Calculated properties

amorphous Al₂O₃ bearing 7.2 OH groups per square nanometer, O atom (in a molecule with no bond to the surface; bonded to C; accepting an H bond from O) of intact adsorbed CF3COOH, coverage 0.90 per nm² by PBEsol ΔSCF on r²SCAN+rVV10 geometries (remark: its lab check passed, but had no case like this; one small patch, and a learned potential made the glass; the surface is metastable, as it has a lower form; at best metastable, as a reacted form is lower) -> core-level O 1s binding energy (from the vacuum level of the adsorbate-free surface, calibrated to one measured line) 537.72 eV, core-level O 1s binding-energy shift (relative to the substrate's own line) 1.68 eV
amorphous SiO2 with 4.1 OH per nm², O atom (in C8H11O2Si; bonded to C and Si; accepting an H bond from O) of the adsorbed product of the step O-H* + SiPh(OMe)3 → O-SiPh(OMe)2* + MeOH, coverage 0.69 per nm² by PBEsol ΔSCF on r²SCAN+rVV10 geometries (remark: its lab check passed, but had no case like this; one small patch, and a learned potential made the glass; the surface is metastable, as it has a lower form; the product may have lower forms) -> core-level O 1s binding energy (from the vacuum level of the adsorbate-free surface, calibrated to one measured line) 538.46 eV, core-level O 1s binding-energy shift (relative to the substrate's own line) 0.30 eV
hydroxylated (-111) face of monoclinic-phase HfO₂ bearing 2.3 terminal and 2.3 bridging OH groups per square nanometer, O atom (in C5MoO5; bonded to C; O-C 1.14 Å; one of 2 alike) of the adsorbed product of the step Mo(CO)6 → Mo(CO)5* + CO, coverage 0.76 per nm² by PBEsol ΔSCF on r²SCAN+rVV10 geometries (remark: its lab check passed, but had no case like this; the product may have lower forms) -> core-level O 1s binding energy (from the vacuum level of the adsorbate-free surface, calibrated to one measured line) 538.59 eV, core-level O 1s binding-energy shift (relative to the substrate's own line) 3.24 eV